Within HSE06@PBE, the (001) surface plane of YNbO4 (space group #13) (10.6 Å film) is found to have a conduction band minimum below the vacuum level of 2.9 eV.

Within PBEsol, an isolated sheet of PbO is found to have a conduction band minimum below the vacuum level of 2.1 eV.

Within HSE06@PBE, the (11-20) surface plane of Pb3SSeTe (space group #156) (10.9 Å film) is found to have a conduction band minimum below the vacuum level of 3.8 eV.

An isolated sheet of SnSSe (space group #186) (2 layers) was studied in MS2 (remark: doubtful), where its conduction band minimum below the vacuum level equals 5.5 eV.

Within PBE, the (010) surface plane of α-HGaO2 (6.0 Å film) is found to have a conduction band minimum below the vacuum level of 4.4 eV.

The (11-20) surface plane of GaAl3As3Bi (space group #160) (8.3 Å film) was studied in r2SCAN, where its conduction band minimum below the vacuum level equals 4.0 eV.

Within PBE, a (110)-oriented slab of TiO2 (about 13 Å thick, with Se for the outermost O) is found to have a conduction band minimum below the vacuum level of 5.4 eV.

Within PBE+D3(BJ), an isolated sheet of InS (space group #194) (2 layers) is found to have a conduction band minimum below the vacuum level of 4.7 eV.

A sheet of W2S3Se (space group Cm) (2 layers) was studied in vdW-DF-cx (remark: doubtful), where its conduction band minimum below the vacuum level equals 4.5 eV.

Within PBEsol, a (11-20)-oriented slab of ZnSiCS (about 8 Å thick (on the ordered crystal's own axes), with Se for the outermost S) is found to have a conduction band minimum below the vacuum level of 4.0 eV.

As measured, InAs (zincblende, F-43m) has an electron affinity of 4.9 eV (298 K). The (10-10) surface plane of WZ InAs (14.9 Å film) was studied in PBE0+D3(BJ), where its conduction band minimum below the vacuum level equals 3.9 eV.

The (100) surface of RbGeCl3 (space group P21/m) (16.4 Å film) was studied in PBEsol, where its conduction band minimum below the vacuum level equals 2.2 eV.

Within PBE, the (100) surface plane of SnSiO4 (space group #82) (10.5 Å film) is found to have a conduction band minimum below the vacuum level of 5.5 eV.

The (11-20) surface of CdSnSb2 (space group R3m) (9.4 Å film) was studied in LDA, where its conduction band minimum below the vacuum level equals 4.6 eV.

In experiments on GaSb (cubic, F-43m), the electron affinity is 4.06 eV (300 K). Within WC, the (10-10) surface plane of wurtzite GaSb (space group #186) (11.2 Å film) is found to have a conduction band minimum below the vacuum level of 4.1 eV.

The (11-20) surface plane of LiBiO3 (space group #167) (5.4 Å film) was studied in PBE, where its conduction band minimum below the vacuum level equals 6.7 eV.

Within LDA, the (11-20) surface plane of Pb2SSe (space group #166) (8.6 Å film) is found to have a conduction band minimum below the vacuum level of 3.8 eV.

The (11-20) surface plane of InGaSb2 (space group #156) (4.5 Å film) was studied in PBEsol, where its conduction band minimum below the vacuum level equals 3.8 eV.

A sheet of Sn2AsBr (space group Pmn21) (2 layers) was studied in HSE06@PBE, where its conduction band minimum below the vacuum level equals 4.6 eV.

Within HSE06, the (11-20) surface plane of B2NP (space group #156) (5.8 Å film) is found to have a conduction band minimum below the vacuum level of 4.2 eV.

Within PBEsol, the (110) surface plane of SrCaOsH6 (space group #216) (7.8 Å film) is found to have a conduction band minimum below the vacuum level of 2.2 eV.

Within PBE0@PBE, the (110) surface of MgWO4 (space group I41/amd) (7.1 Å film) is found to have a conduction band minimum below the vacuum level of 2.5 eV.

As measured, MgO (Fm-3m) has an electron affinity of 1 eV. The (11-20) surface plane of wurtzite MgO (6.6 Å film) was studied in HSE06, where its conduction band minimum below the vacuum level equals 2.2 eV.

Within PBE, the (100) surface plane of GaAlN2 (space group #31) (7.9 Å film) is found to have a conduction band minimum below the vacuum level of 3.6 eV.